GFN1-xTB (tight binding) run on In6As5Sb (Pmm2, #25) finished: min. optical phonon freq. at Γ (imag. as negative) = -29.25 1/cm
r²SCAN run on Sc2In2N (R-3m) finished: cell volume per atom = 19.0 Å³ per atom
SevenNet-0 (machine-learned potential) run on HfCu5Al4 (P4/mmm, #123) (remark: doubtful: it relaxed to a cell whose proportions differ from the given one's by over 8%) finished: E_form = -0.22 eV per atom
PET-MAD-S 1.6 (machine-learned potential) run on Mo6IrAl (Pm-3, #200) finished: E_form = -0.22 eV per atom
mBEEF run on SrCaBiBr (R3m, #160) finished: cell volume per atom = 36.5 Å³ per atom
PET-OMat-S (machine-learned potential) run on MgAgGaSe2S (P1, #1) finished: cell volume per atom = 25.0 Å³ per atom
r²SCAN run on AgZn2AlTe4 (I-42m, #121) finished: E_form = -0.50 eV per atom
Tersoff (force field) run on 15R-SiC, (11-20) biaxial strain, ε = -0.8% (remark: without LO-TO splitting) finished: highest Γ-point phonon frequency = 1012 1/cm [measured: unstrained SiC (15R, R3m): highest zone-centre phonon = 965 cm⁻¹ (Raman)]
r²SCAN run on AgZnInSeS2 (P1, #1) finished: E_form = -0.68 eV per atom
r²SCAN run on 2H-ScCuO2 (P63/mmc), -1% uniaxial strain along [1-100] finished: static εr = 12.3
r²SCAN run on ordered BaS0.2Se0.8 (Immm, #71), uniaxial [010] strain of +1.6% finished: strain energy = 2.288 meV per atom, uniaxial stress σ (positive in tension) = 1.234 GPa
PET-OMat-S (machine-learned potential) run on Cd2Zn3S3Se2 (R3m) finished: E_form = -0.68 eV per atom
r²SCAN run on PtBiTe (Pmn2_1, #31), uniaxial [001] strain of +1.6% finished: cell volume per atom = 26.6 Å³ per atom
r²SCAN run on Al4ZrSiO10 (Amm2, #38) finished: static εr = 23.5
GGA-PBEsol run on LaPt3 (Pm-3m, #221) (remark: doubtful) finished: average vF = 4.274 10⁵ m/s
HSE run on Rb2AcYS4 (P2/m, #10), lattice parameters set to Rb2AcYSe4 values finished: calculated band gap Eg = 3.59 eV
RPA@r2SCAN run on Li3Au3H4F2 (Cm, #8) (remark: doubtful: the cell and its end members may not have kept one structure) finished: ΔE_mix vs. R-3m LiAuH2 and R-3m LiAuF2 = -61.50 meV per atom
SevenNet-l3i5 (machine-learned potential) run on Ca2AlNO2 (Cmc2_1, #36) (remark: without LO-TO splitting) finished: highest Γ-point phonon frequency = 789 1/cm
r²SCAN run on CrFe4Co (F-43m, #216), lattice parameters set to CrFe4Pd values finished: min. optical phonon freq. at Γ (imag. as negative) = 70.93 1/cm
PET-OMAD-S (machine-learned potential) run on Pt3Au2 (P-3m1, #164), (11-20) biaxial strain, ε = +1% finished: cell volume per atom = 15.9 Å³ per atom
r²SCAN run on Zr4NiCo (I422, #97) finished: unit-cell parameter a = 6.384 Å, length of lattice vector c = 5.367 Å, mass per unit volume = 7.325 g/cm3, nearest-neighbor distance averaged over all atoms = 2.714 Å, mean interatomic distance between nickel and its 10 nearest neighbouring atoms = 2.720 Å
GGA-PBEsol run on Li2CdSiSeTe3 (Cm, #8) finished: cell volume per atom = 27.9 Å³ per atom
SCAN run on Ag2SiS2Te (Imm2, #44) (remark: doubtful: it includes the strain energy of another functional's geometry) finished: E_form = -0.32 eV per atom
HSE run on MoGeO2 (C2/m, #12), (010) biaxial strain, ε = -2% finished: DOS within ~0.2 eV of EF = 0.268 states/eV per atom, average vF = 7.227 10⁵ m/s, avg. in-plane stress (+ = tension) = -6.366 GPa
PET-OMat-S (machine-learned potential) run on ordered TiNiGe0.5Si0.5 (R3m, #160) finished: E_form = -0.71 eV per atom
PET-OMAD-S (machine-learned potential) run on Ga3NPAs (Imm2, #44) finished: cell volume per atom = 17.6 Å³ per atom
rev-vdW-DF2 run on Zr3C2 (P-3m1) finished: min. optical phonon freq. at Γ (imag. as negative) = 122.7 1/cm
GGA-PBEsol run on Zr2Ni4ZnAl (P-3m1) finished: C33 = 251.0 GPa, C44 = 58.54 GPa, Hill-averaged Poisson ratio = 0.332, polycrystalline longitudinal sound velocity = 5.712 km/s, isotropic aggregate VS = 2.867 km/s, Debye temperature from elastic constants = 395.9 K
r2SCAN+D3(BJ) run on PtSnTe3S (P3m1), -0.5% uniaxial strain along [11-20] finished: cell volume per atom = 26.2 Å³ per atom
LDA run on zinc-blende CdS (F-43m), +3% shear strain between [110] and [001] finished: calculated Eg^dir = 0.729 eV [measured: unstrained CdS (sphalerite, F-43m): band gap = 2.4 eV]
r²SCAN run on La2Zn2PSbO2 (P4mm, #99), uniaxial [100] strain of +1.5% finished: cell volume per atom = 19.9 Å³ per atom
HSE run on Sn6SiO8 (F-43m), at 7.5 GPa finished: min. optical phonon freq. at Γ (imag. as negative) = -88.34 1/cm